First-principles data

We ran DFT (PBE) on Ni3Pt5GeSi3 (Pm, #6) and found that its mean distance from Ni to its 13 nearest neighbours is 2.821 Å and its mean distance from Pt to its 13 nearest neighbours is 2.843 Å.